Calculated properties

Task: estimate the DFT-HSE06 result for a Ge dangling bond (backed by two Ge and one O) near the interface of SiO2 on Ge(001) (0.6 Å into the Ge from interface 1) (remark: one site in one model; this method missed its lab check).
Answer: isotropic Ge-73 hyperfine coupling of the atom with the most spin (charge state 0) -234.2 MHz

Task: estimate the DFT-PBEsol result for antipolar Pbca-Hf0.5Zr0.5O2 with 12.5% of the host cations replaced by gallium and 3.12% of the oxygen sites left vacant to compensate (lattice-matched to the polar phase's (111) plane under +2% biaxial strain, own minimum-energy orientation, cation disorder from a single Hf14Zr14Ga4O62 SQS) (remark: not checked against measurements).
Answer: calculated band gap (counting any defect levels) 3.8 eV

Task: estimate the DFT-PBEsol result for the band of the skeletal bend at N bonded to two C and Hf (mixed with the Hf-N stretch of N bonded to two C and Hf; rock of CH3 bonded to N; the higher in wavenumber of 2 such; one mode per cell) at the reacting site after the step SiMe2(NMe2)2 → SiMe2(NMe2)* + NMe2* on bare m-HfO2(-111) (cell covering 1.3 square nanometres) (remark: not checked against measurements; the product may have lower forms).
Answer: infrared intensity (per cell, field normal to the surface) 13 km/mol

Task: estimate the r2SCAN ΔSCF result for a Hf atom (bonded to 6 O at 2.05 to 2.23 Å and 1 N at 2.17 Å; bonded to the added N; 2.7 Å into the monoclinic HfO2(001) from the electrode's outer plane) at interstitial N (1.4 Å outside the electrode's outer plane) in a stack of m-HfO2(001) with TiN(111) top and bottom electrodes (remark: atoms' shifts narrowly missed their lab check; one small model of the interface; without the defect, a final state screened by an electron from the metal, up to 1 eV under the poorly screened one; a final state screened by an electron from the metal, up to 1 eV under the poorly screened one; the frozen core made Hf's shifts 21% too large in test molecules).
Answer: core-level Hf 4f binding-energy shift (relative to the same atom without the defect) 0.34 eV

Task: estimate the r2SCAN+rVV10 result for initially bare α-quartz SiO2(0001), closed by siloxane bridges, after replacing 7.0 O per nm² by S (1.44 nm² cell) (remark: from a provisional projection).
Answer: mean ICOHP of the intact back bonds to O before the modification (lifted surface Si bonded to 3 S of the added atoms) -9.01 eV and mean ICOHP of the intact back bonds to O after the modification (lifted surface Si bonded to 3 S of the added atoms) -8.03 eV

Q: What does PBEsol ΔSCF on HSE06 geometries give for an O atom (bonded to 3 Hf at 2.10 to 2.20 Å; 2.5 Å from the defect's centre; 2.4 Å into the amorphous HfO2 from the interface) at a Si dangling bond (backed by three Si) with added OH (charge 0; 0.5 Å into the amorphous HfO2 from the interface) in a stack of HfO2/Si(001) (remark: atoms' shifts narrowly missed their lab check; one small model of the interface)?
A: The core-level O 1s binding-energy shift (relative to the mean line inside the amorphous HfO2 without the defect) is 0.22 eV, the initial-state part of the O 1s shift (relative to the mean line inside the amorphous HfO2 without the defect) is 0.26 eV and the final-state (screening) part of the O 1s shift (relative to the mean line inside the amorphous HfO2 without the defect) is -0.04 eV.

Q: What does ωB97M-V//ωB97X-D3(BJ) give for the gas-phase dissociation Cu(hfac)2⁺ → Cu(hfac) + hfac⁺ (rearranged) (hfac: hexafluoroacetylacetonato) (remark: not checked against measurements; a ground state's spin is unsure)?
A: The dissociation energy at 0 K is 3.62 eV.

Q: What does r2SCAN+rVV10 give for a Si atom (in a molecule with no bond to the surface; bonded to 3 H and N) of intact adsorbed SiH3(NiPr2) on clean Rh(111) (areal coverage of 1.01 per square nanometer) (remark: at best metastable, as a reacted form is lower)?
A: The shortest bond length Si-H is 1.48 Å, the longest bond length Si-H is 1.49 Å, the bond length Si-N is 1.72 Å and the height above the adsorbate-free surface's top heavy atom is 5.9 Å.

Task: estimate the HISS result for interstitial O near the a-Al2O3/a-In3GaZn2O8 interface (interface #1, 2.8 Å into a-In3GaZn2O8, bonds: In ×1, O ×1, Zn ×1 for charge +2 and Al ×1, In ×2, Zn ×1 for charge -2) (remark: one site in one model; not converged with the cell's size; the same calculation in HSE06 missed its lab check).
Answer: transition level above valence band of amorphous In3GaZn2O8 (+1/0) 1.81 eV

Task: estimate the rev-vdW-DF2 result for the SiH3SiH2SiH2 adsorbate on a tetragonal MoSi2(112) slab with Si termination and a pre-existing Br adlayer of 6.5 atoms nm⁻² (1.24 nm² of surface per periodic cell) (remark: the surface itself rearranges; the layer rearranges into a higher form than its reference, and a lower one may exist; the layer has a lower arrangement that the search missed).
Answer: shortest bond from adsorbate Si to surface Si 2.37 Å, longest Si-H bond length within the adsorbate 1.50 Å and Si-Si bond length within the adsorbate 2.35 Å

Task: estimate the r2SCAN+rVV10 result for a C atom (in CH3O; bonded to 3 H and O) of the adsorbed product of the step MeOH → OMe* + H* (MeOH dissociates at a bond to H) on bare Ge(100), with buckled dimers (p(2×2)) (coverage 0.78 per nm²) (remark: the product may have lower forms).
Answer: shortest bond length C-H 1.09 Å, longest bond length C-H 1.10 Å, bond length C-O 1.42 Å and height above the adsorbate-free surface's top heavy atom 1.4 Å

Task: estimate the r2SCAN+rVV10//rev-vdW-DF2 result for the reaction AlCl3* → AlCl2* + Cl* on Al-terminated Al3Ta(110) precovered with 5.7 I per nm² (1.4 nm² cell) (remark: the same calculation in rev-vdW-DF2 missed its lab check on clean surfaces' barriers).
Answer: activation barrier from the adsorbed reactant 0.59 eV

Q: What does DFT-HSE06 give for interstitial O near the interface of amorphous HfO2 on amorphous In2O3 (0.0 Å into the amorphous HfO2 from interface 1, bonded to 1 Hf + 2 O at charge +2, bonded to 2 Hf + 1 In at charge -2) (remark: one site in one model; shallow levels aren't counted)?
A: The stable charge with the Fermi level at the VBM of amorphous In2O3 is 2 e and the stable charge with the Fermi level at the CBM of amorphous In2O3 is -2 e.

Q: What does PBEsol with a finer k-mesh on r2SCAN+rVV10 geometries give for a shorted capacitor of monoclinic (P21/c) Hf0.5Zr0.5O2 (001) between RuAl(110) electrodes (8 cation planes thick, ordered alloy, clamped to the polar phase's lattice, twofold axis a along the polar phase's long axis, CsCl-type RuAl strained to fit the film, abrupt single-domain model) (remark: not checked against measurements)?
A: The energy relative to the same capacitor with a polar film is -36 meV per formula unit.

Task: estimate the DFT-r2SCAN result for an indium–zinc defect pair (In_Ga–Zn_Ga) in hexagonal gallium(III) nitride (μ_tot(q = 0) = 1 μB, μ_tot(q = -1) = 0 μB) (remark: such values missed their lab check).
Answer: emission width at 0 K (electron capture at charge 0) 0.29 eV

Q: What does binary-encounter-Bethe (BEB) theory on G0W0 levels//ωB97X-D3(BJ) give for gaseous dioxane (name: 1,4-dioxane) (remark: not checked against measurements)?
A: The electron-impact ionization rate coefficient (Maxwellian electrons, kT = 2 eV) is 2.3e-16 m³/s, the electron-impact ionization rate coefficient (Maxwellian electrons, kT = 3 eV) is 2.1e-15 m³/s, the electron-impact ionization rate coefficient (Maxwellian electrons, kT = 5 eV) is 1.5e-14 m³/s and the electron-impact ionization rate coefficient (Maxwellian electrons, kT = 10 eV) is 8.5e-14 m³/s.

Q: What does HSE06-D3(BJ)//r2SCAN+rVV10 give for the etch step (*N)2SiF2 + HF(g) → (*N)SiF3 + *NH (HF breaking the Si-N back bond; once the site has reacted with 1 HF) on amorphous Si3N4 with 4.3 NH2 and 4.3 NH per nm² (at the Si that starts bonded to F at 1.59, F at 1.60, N at 1.72 and N at 1.73 Å, whose 1.72 Å bond breaks, 1.16 nm² cell) (remark: r2SCAN+rVV10 missed its lab check on barriers; its edge-sharing tetrahedra may be unusually reactive; one patch of a glass that a learned potential made; one site of one small amorphous model; the surface is metastable, as it has a lower form)?
A: The activation barrier (from the adsorbed state) is 1.44 eV, the transition-state energy (relative to the separated reactants) is 0.68 eV and the reverse barrier is 1.64 eV.

Task: estimate the TASK on r2SCAN geometries result for β-Ga2O3 (C2/m) with P on 1.67% of the Ga sites (6.3×10²⁰ cm⁻³) (periodic array of neutral dopants, site beside 4 O, at the undoped r2SCAN lattice, site symmetry m, no spin-orbit coupling) (remark: not checked against measurements).
Answer: Fermi level above the conduction band edge 1.131 eV

Task: estimate the r2SCAN on r2SCAN+rVV10 geometries result for a freestanding (001)-oriented monoclinic HfO2 (P21/c) thin film with a thickness of 6 cation layers (p(2×1), clean surfaces, 2 Al on Hf sites plus 1 O vacancy per 53 Å², dopants one cation layer below the surface) (remark: the same calculation in r2SCAN+rVV10 missed its lab check).
Answer: segregation energy from the film's middle (negative if favorable) -0.554 eV per Al

Task: estimate the r2SCAN+rVV10 result for O3(ads) on clean Ni(100) (molecular adsorbate, areal density 1.04 nm⁻²) (remark: at best metastable, as a reacted form is lower in r2SCAN+rVV10).
Answer: net Bader charge on the adsorbate -1.16 e, work function change on adsorption 0.39 eV and magnitude of the adsorbate's Hirshfeld spin moment 0.19 μB

Q: What does DD-PBE0 on HSE06 geometries give for a pair made of sulfur incorporated on the carbon sublattice and vanadium incorporated on the silicon sublattice in 4H-carborundum (4H polytype, charge +1, spin 1, on the quasi-cubic site of C and the quasi-cubic site of Si, about C3v symmetry, nucleus: Si with 4 C at 1.84 to 1.90 Å, 3.16 Å from the atom with the most spin, mean of 6 alike) (remark: the isotropic part lacks core polarization)?
A: The isotropic ²⁹Si hyperfine coupling a is -6.01 MHz and the axial ²⁹Si hyperfine coupling b (A∥ = a + 2b) is -0.54 MHz.

Task: estimate the DFT-HSE06 result for lithium on a lattice site (Li_C) in diamond (carbon) (charge -1, spin 1, about Cs symmetry, nucleus: C with 4 C at 1.49 to 1.55 Å, 1.49 Å from the atom with the most spin, mean of 2 alike).
Answer: isotropic ¹³C hyperfine coupling a -7.86 MHz, axial ¹³C hyperfine coupling b (A∥ = a + 2b) 0.91 MHz, net spin on the atom (in its Voronoi cell) -0.001 electrons, net s spin on the atom (in its PAW sphere) -0.002 electrons and net p spin on the atom (in its PAW sphere) -0.007 electrons

Task: estimate the scalar-relativistic CCSD(T) result for the isolated neutral Kr–Rh diatomic system (b = 0 trajectory on the lowest electronic state found, as a function of relative translational energy) (remark: not checked against measurements).
Answer: distance of closest approach (at 3000 eV) 0.4657 Å

Task: estimate the HSE06-D3(BJ)//r2SCAN+rVV10 result for the ligand transfer F* + SiCl4 → Cl* + SiFCl3, which hands Cl to a top Sc atom (originally bonded to 6 F) on ScF3(100) at its sixfold site (1.62 nm² cell) (remark: r2SCAN+rVV10 missed its lab check on barriers).
Answer: activation barrier (from the adsorbed state) 0.46 eV, transition-state energy (relative to the separated reactants) -0.23 eV and reverse barrier (from the adsorbed products) 0.83 eV

Q: What does HSE06+D3(BJ)//r2SCAN+rVV10 give for an adsorbed palladium cluster of 6 atoms on clean GaAs(110) (no chemical reaction with the support) (remark: the same calculation in r2SCAN+rVV10 missed its lab check; an atom lies within the surface; a larger cell may hold a lower, longer shape; rests on an intact structure that is metastable against reacting with the surface; the program warned about an electronic state; the flat form isn't level)?
A: The energy of the heaped or upright form less the flat-lying form is -1.06 eV.

Q: What does PBEsol ΔSCF on r2SCAN geometries give for a W atom (bonded to 1 O at 2.16 Å and 8 W at 2.63 to 3.20 Å; 3.2 Å from the defect's centre; in the electrode's outer plane) at a W vacancy (in the electrode's outer plane) in a stack of W(110)/a-SiO2/W(110) (+1.8 O/nm²) (remark: atoms' shifts narrowly missed their lab check; one small model of the interface; the stack has a lower, rebuilt form)?
A: The core-level W 4f binding-energy shift (relative to the same atom without the defect) is -0.14 eV, the initial-state part of the W 4f shift (relative to the same atom without the defect) is -0.17 eV and the final-state (screening) part of the W 4f shift (relative to the same atom without the defect) is 0.03 eV.

Q: What does PBEsol ΔSCF on HSE06 geometries give for an O atom (bonded to 2 Si at 1.65 to 1.66 Å with an angle of 140°; 2.6 Å from the defect's centre; 2.9 Å into the amorphous SiO2 from the Si/SiO2 interface at the channel's upper face) at an O vacancy (charge 0; 2.2 Å into the amorphous SiO2 from the Si/SiO2 interface at the channel's upper face) in a stack of ZrO2/SiO2 (IL)/Si(001) (remark: atoms' shifts narrowly missed their lab check; one small model of the interface)?
A: The core-level O 1s binding-energy shift (relative to the same atom without the defect) is -0.38 eV, the initial-state part of the O 1s shift (relative to the same atom without the defect) is -0.08 eV and the final-state (screening) part of the O 1s shift (relative to the same atom without the defect) is -0.30 eV.

Q: What does r2SCAN ΔSCF on r2SCAN+rVV10 geometries give for a C atom (bonded to H, 2 C and Ru; one of 8 alike) of intact adsorbed RuCp2 on clean Si0.5Ge0.5(100)-p(2×2) with buckled dimers (areal coverage of 0.82 per square nanometer) (remark: not checked against measurements; one random arrangement of the alloy; partly dissociated, with a bond stretched by over 18%)?
A: The initial-state part of the C 1s shift (relative to C bonded to H, 2 C and Ru in gaseous RuCp2) is 1.79 eV.

Task: estimate the DFT-PBEsol result for the band of the symmetric P-H stretch of PH2 bonded to Si (one mode per cell) at the reacting site after the step PH3(g) → PH2* + H* (at the two atoms of one dimer (bare Si and bare Si)) on clean Si0.25Ge0.75(001)-2×1 (cell covering 2.5 square nanometres) (remark: the product may have lower forms).
Answer: harmonic wavenumber 2270 cm-1

Task: estimate the HSE06 on r2SCAN geometries result for an In atom (bonded to 5 O; 2.49 Å from the defect) at interstitial H (charge -1; as a hydroxyl; nearest metals Ga at 2.3 Å, In at 2.5 Å, Ga at 2.5 Å, In at 2.6 Å and In at 2.9 Å) in a-InGaZnO (In:Ga:Zn = 3:2:1) (remark: such values missed their lab check, which had only other elements; a learned potential made the glass; metals trap two of the electrons, and in HSE06 such forms are almost never as stable as charge +1; includes a lasting rearrangement of the glass).
Answer: quadrupole coupling C_Q of ¹¹⁵In 207 MHz

Q: What does HISS give for N on C's site with added H near the interface of nitrided SiO2 on the polar faces of 4H-SiC (interface 1, nitrided SiO2 against the Si face ((0001)) of 4H-SiC, 6.4 Å into the 4H-SiC) (remark: one site in one model; not checked against measurements)?
A: The passivation reaction energy (negative if exothermic) exchanging atoms with H2 molecules (Fermi level at mid-gap of 4H-SiC) is 1.93 eV.

Q: What does DFT-HSE06 give for N occupying a lattice site of Si with additional H near the interface between a film of Si4O5N2 and its Si(001) substrate (z = 2.1 Å into Si, with z = 0 at interface 1) (remark: one site in one model; includes a wider rearrangement of the stack; the passivant doesn't stay bonded at the defect; not checked against measurements)?
A: The passivation reaction energy (negative if exothermic) exchanging atoms with H2 molecules (Fermi level at mid-gap of Si) is -0.80 eV.